In3Zn4MgLa2 (space group P-4m2, #115) by r2SCAN meta-GGA → quadrupole coupling size (Mg) 4.50 MHz, highest NQR line (Mg) 1.35 MHz
GaNi4Ca2Si3 (space group P-4m2, #115) by r2SCAN meta-GGA → quadrupole coupling size (Ga) 14.2 MHz, highest NQR line (Ga) 7.09 MHz